First-principles data

1. amorphous In-Ga oxide (In:Ga = 1:5), O atom (bonded to 3 Ga; 2.98 Å from the defect) at an O vacancy holding one H (charge +1; as H on metal; the missing O was bonded to 3 Ga; nearest metals Ga at 2.0 Å, Ga at 2.1 Å, Ga at 2.2 Å, In at 3.5 Å and In at 3.7 Å): DFT (r2SCAN) (remark: such values missed their lab check; a learned potential made the glass) quadrupole coupling C_Q of ¹⁷O 6.38 MHz, field-gradient asymmetry η 0.60
2. amorphous In-Zn oxide (In:Zn = 5:1), O atom (of a hydroxyl; neighbours Zn at 2.07 Å (which has 4 O), In at 2.14 Å (5 O); H at 0.994 Å; 0.99 Å from the defect) at interstitial H (charge -1; as a hydroxyl; nearest metals Zn at 2.5 Å, In at 2.6 Å, In at 2.9 Å, In at 2.9 Å and In at 3.0 Å): LAK on r²SCAN geometries (remark: such values missed their lab check; a learned potential made the glass; it may ionize in a larger cell; metals trap two of the electrons, and in HSE06 such forms are almost never as stable as charge +1) quadrupole coupling C_Q of ¹⁷O 5.89 MHz, field-gradient asymmetry η 0.85